Ta3N5 glass, reaction Ta-N + HBr → Ta-Br + H-N of one molecule with one Ta-N bond, at one 2.12 Å bond picked as typical, with the attacked Ta bonded to 6 N, and the leaving N to 4 Ta at angles of 88°, 99° and 171° to the bond, with the molecule beside it, before it reacts / r2SCAN+rVV10 (remark: a learned potential made the glass; other bonds change too) / leaving-group distance d(Ta–N_lg) at the attacked Ta: 2.17 angstrom / Ta(attacked)–Br(molecule) distance: 2.57 angstrom / interatomic distance between the reacting molecule's Br and the migrating H: 1.46 angstrom / r(leaving N···transferred H): 2.54 angstrom